According to hybrid DFT (HSE06), AgInTe4 (P-1) (remark: doubtful) has a volume per atom of 32.0 Å^3/atom.
At the r2SCAN+rVV10 level, Sn₂FeZr₄Hf₂ (No. 38) shows a volume per atom of 20.9 Å^3/atom.